BN in F-43m, O on N's site, charge +1, atom: B with 3 N at 1.53 Å and 1 O at 1.65 Å, 1.6 Å from the defect / PBEsol ΔSCF on r²SCAN geometries (remark: such values missed their lab check, which had only other elements) / ΔE_B(B 1s) relative to the perfect crystal 1.63 eV
adsorbate-free Rh (111) facet, B atom (bonded to 3 H, and to 3 Rh of the surface) of intact adsorbed BH3, surface coverage 1.01 nm⁻² / PBEsol ΔSCF on r²SCAN+rVV10 geometries (remark: not checked against measurements) / ΔBE(B 1s) vs. B bonded to 3 H in gas-phase BH3, after adding the work function Φ of the adsorbate-free surface -3.82 eV
alpha-quartz SiO2 in P3221, B on Si's site next to a vacancy of O, charge +1, atom: B with 3 O at 1.35 to 1.37 Å, part of the defect / HSE06 ΔSCF on r²SCAN geometries (remark: such values missed their lab check, which had only other elements; an unsure alignment) / B 1s core-level shift with respect to B_Si in the -1 charge state 2.17 eV
clean (010)-oriented NiSi surface (Pnma convention, b shorter than a and c), B atom (in BCl2; bonded to 2 Cl, and to 2 Si of the surface) of reacted BCl3 (split into BCl2 (on Ni and Si) and Cl (on Si)), surface coverage 0.89 nm⁻² / RPBE ΔSCF on r²SCAN+rVV10 geometries (remark: not checked against measurements; the thin slab distorts; the surface is metastable, as it has a lower form; other products may be lower) / ΔBE(B 1s) vs. B bonded to 3 Cl in gas-phase BCl3, after adding the work function Φ of the adsorbate-free surface -5.62 eV
cubic BAs in F-43m, Si on B's site, charge +1, atom: B with 4 As at 2.06 to 2.07 Å, 3.4 Å from the defect / HSE06 ΔSCF on r²SCAN geometries (remark: such values missed their lab check, which had only other elements) / ΔE_B(B 1s) relative to the perfect crystal 0.47 eV
disilicon dinitride oxide in No. 36, B_Si-F_O, charge 0, atom: B with 3 N at 1.48 to 1.49 Å, part of the defect / HSE06 ΔSCF on r²SCAN geometries (remark: such values missed their lab check, which had only other elements) / B 1s core-level shift with respect to B_Si in the -1 charge state 0.35 eV
monoclinic hafnium oxide, B_i center, charge -1, atom: B with 1 O at 1.41 Å and 3 Hf at 2.31 to 2.42 Å, part of the defect / PBEsol ΔSCF on r²SCAN geometries (remark: such values missed their lab check, which had only other elements) / B 1s core-level shift with respect to B_Hf in the -1 charge state -3.75 eV
NH2/NH-terminated a-Si3N4 (4.3 NH2 nm⁻², 4.3 NH nm⁻²), B atom (in B2H6; bonded to 3 H, and to N of the surface) of reacted B2H6 (rearranged), surface coverage 0.86 nm⁻² / HSE06 ΔSCF on r²SCAN+rVV10 geometries (remark: not checked against measurements; one small patch, and a learned potential made the glass; the surface is metastable, as it has a lower form; other products may be lower) / B 1s XPS chemical shift referenced to the B atom bonded to B and 4 H in the free B2H6 molecule -3.46 eV
4H-silicon carbide in No. 186, B_C-v_Si, 4H polytype, charge -3, on the Si site with 4 C at 1.88 to 1.89 Å and the C site with 4 Si at 1.88 to 1.90 Å, atom: B with 3 Si at 1.93 to 1.95 Å, part of the defect / r²SCAN ΔSCF (remark: such values missed their lab check, which had only other elements; less sure, as charge may have moved towards the hole) / B 1s core-level shift with respect to B_Si in the -1 charge state -3.01 eV / B 1s XPS shift due to final-state effects (referenced to boron substituting for silicon in the -1 charge state) -0.86 eV
bare NiAl(110), B atom (in B2H5; bonded to 3 H and B, and to 2 Ni and Al of the surface) of reacted B2H6 (split into B2H5 (on Al and Ni) and H (on Ni)), coverage 1.08 per nm² / r²SCAN ΔSCF on r²SCAN+rVV10 geometries (remark: not checked against measurements; other products may be lower) / B 1s CLS (reference: B bonded to 4 H and B in B2H6 gas, adsorbate-free surface WF added) -2.85 eV / initial-state contribution to the B 1s core-level shift relative to B bonded to 4 H and B in gas-phase B2H6 (work function of the adsorbate-free surface added) 0.85 eV / B 1s final-state shift vs. B bonded to 4 H and one B in gas-phase B2H6 after addition of the adsorbate-free substrate's work function -3.70 eV
diamond cubic Si in Fd-3m, B on Si's site next to Sn on Si's site, charge -1, atom: B with 3 Si at 2.06 Å and 1 Sn at 2.29 Å, part of the defect / r²SCAN ΔSCF (remark: such values missed their lab check, which had only other elements; one k-point can split like atoms by about 0.3 eV) / B 1s core-level shift with respect to B_Si in the -1 charge state -0.11 eV / initial-state B 1s binding-energy shift with respect to the B_Si defect with charge -1 -0.05 eV / B 1s XPS shift due to final-state effects (referenced to boron substituting for silicon in the -1 charge state) -0.06 eV
0.25 ML O(hcp)/Ru(0001)-(2×2), B atom (bonded to 4 H and B, and to Ru of the surface) of intact adsorbed B2H6, surface coverage 0.99 nm⁻² / r²SCAN ΔSCF on r²SCAN+rVV10 geometries (remark: not checked against measurements; at best metastable, as a reacted form is lower) / B 1s CLS (reference: B bonded to 4 H and B in B2H6 gas, adsorbate-free surface WF added) -1.81 eV / initial-state contribution to the B 1s core-level shift relative to B bonded to 4 H and B in gas-phase B2H6 (work function of the adsorbate-free surface added) 1.48 eV / B 1s final-state shift vs. B bonded to 4 H and one B in gas-phase B2H6 after addition of the adsorbate-free substrate's work function -3.29 eV
adsorbate-free Mo (110) facet, B atom (in B2H5; bonded to 3 H and B, and to 2 Mo of the surface) of reacted B2H6 (split into B2H5 (on Mo) and H (on Mo)), surface coverage 0.89 nm⁻² / r²SCAN ΔSCF on r²SCAN+rVV10 geometries (remark: not checked against measurements; other products may be lower) / B 1s CLS (reference: B bonded to 4 H and B in B2H6 gas, adsorbate-free surface WF added) -3.55 eV / initial-state contribution to the B 1s core-level shift relative to B bonded to 4 H and B in gas-phase B2H6 (work function of the adsorbate-free surface added) 0.13 eV / B 1s final-state shift vs. B bonded to 4 H and one B in gas-phase B2H6 after addition of the adsorbate-free substrate's work function -3.68 eV
OH-terminated amorphous InGaZnO4 (6.9 OH nm⁻²), B atom (bonded to 3 F, and to O of the surface) of intact adsorbed BF3, surface coverage 0.86 nm⁻² / r²SCAN ΔSCF on r²SCAN+rVV10 geometries (remark: not checked against measurements; one small patch, and a learned potential made the glass; the surface is metastable, as it has a lower form; partly dissociated, with a bond stretched by over 18%; a bond of the surface opens) / B 1s XPS peak shift in binding energy, referenced to B with 3 bonded F neighbours in BF3 vapour -4.11 eV / initial-state part of BE(B 1s) − BE(1s of B bonded to 3 F in BF3 gas) -1.74 eV / screening contribution to the B 1s binding energy shift with respect to B bound to 3 F atoms in gaseous BF3 -2.37 eV
clean AlN(10-10) surface, B atom (in BCl2; bonded to 2 Cl, and to N of the surface) of reacted BCl3 (split into BCl2 (on Al and N) and Cl (on Al)), surface coverage 1.08 nm⁻² / PBEsol ΔSCF on r²SCAN+rVV10 geometries (remark: not checked against measurements; other products may be lower; less sure, as electrons probably drifted into a level that the hole pulls down) / B 1s XPS peak shift in binding energy, referenced to B with 3 bonded Cl neighbours in BCl3 vapour -1.99 eV
adsorbate-free Ir (111) facet, B atom (bonded to 3 Cl, and to Ir of the surface) of intact adsorbed BCl3, surface coverage 0.98 nm⁻² / RPBE ΔSCF on r²SCAN+rVV10 geometries (remark: not checked against measurements; at best metastable, as a reacted form is lower) / ΔBE(B 1s) vs. B bonded to 3 Cl in gas-phase BCl3, after adding the work function Φ of the adsorbate-free surface -3.52 eV
wurtzite gallium nitride, B_Ga-v_Ga, charge -3, atom: B with 4 N at 1.50 to 1.72 Å, part of the defect / PBEsol ΔSCF on r²SCAN geometries (remark: such values missed their lab check, which had only other elements) / B 1s core-level shift with respect to B_Ga in the 0 charge state -1.46 eV
h-BN on monolayer WSe2, B atom (bonded to 3 N at 1.44 Å; 1.8 Å into the h-BN from the interface) in a stack / PBEsol ΔSCF on HSE06+D3(BJ) geometries (remark: atoms' shifts narrowly missed their lab check; one small model of the interface) / core-level B 1s binding-energy shift (relative to the mean line inside the h-BN) -0.08 eV / initial-state part of the B 1s shift (relative to the mean line inside the h-BN) 0.01 eV / final-state (screening) part of the B 1s shift (relative to the mean line inside the h-BN) -0.09 eV
zinc-blende GaAs in F-43m, B on Ga's site next to interstitial H, charge -1, atom: B with 1 H at 1.20 Å and 3 As at 2.13 Å, part of the defect / HSE06 ΔSCF on r²SCAN geometries (remark: such values missed their lab check, which had only other elements; one k-point can split like atoms by about 0.3 eV) / B 1s core-level shift with respect to B_Ga in the 0 charge state -1.28 eV
h-BN on monolayer MoS2, B atom (bonded to 3 N at 1.44 Å; 1.8 Å into the h-BN from the interface) in a stack / HSE06 ΔSCF on HSE06+D3(BJ) geometries (remark: atoms' shifts narrowly missed their lab check; one small model of the interface) / core-level B 1s binding-energy shift (relative to the mean line inside the h-BN) -0.08 eV
diamond-cubic germanium in No. 227, B_Ge-Si_Ge, at the measured lattice, charge -1, atom: B with 1 Si at 2.08 Å and 3 Ge at 2.15 to 2.16 Å, part of the defect / r²SCAN ΔSCF (remark: such values missed their lab check, which had only other elements; one k-point can split like atoms by about 0.3 eV) / B 1s core-level shift with respect to B_Ge in the -1 charge state -0.09 eV / initial-state B 1s binding-energy shift with respect to the B_Ge defect with charge -1 -0.14 eV / B 1s XPS shift due to final-state effects (referenced to boron substituting for germanium in the -1 charge state) 0.05 eV
zinc-blende GeSi in No. 216, B_Si center, an ordered alloy, charge -1, atom: B with 4 Ge at 2.14 to 2.15 Å, part of the defect / PBEsol ΔSCF on r²SCAN geometries (remark: such values missed their lab check, which had only other elements; metastable, as the same atoms form a lower defect; one k-point can split like atoms by about 0.3 eV) / B 1s core-level shift with respect to B_Ge in the -1 charge state 0.39 eV
amorphous Al2O3 with 7.2 F per nm², B atom (in BCl2; bonded to 2 Cl, and to O of the surface) of reacted BCl3 (split into BCl2 (on O) and Cl (on Al)), coverage 0.90 per nm² / PBEsol ΔSCF on r²SCAN+rVV10 geometries (remark: not checked against measurements; one small patch, and a learned potential made the glass; the surface is metastable, as it has a lower form; other products may be lower) / B 1s XPS peak shift in binding energy, referenced to B with 3 bonded Cl neighbours in BCl3 vapour -0.80 eV
surface-hydroxylated m-ZrO2(-111) (4.5 OH_br/nm²), B atom (in B2H6; bonded to 3 H, and to O of the surface) of reacted B2H6 (rearranged), surface coverage 0.75 nm⁻² / PBEsol ΔSCF on r²SCAN+rVV10 geometries (remark: not checked against measurements; other products may be lower) / B 1s XPS chemical shift referenced to the B atom bonded to B and 4 H in the free B2H6 molecule -1.70 eV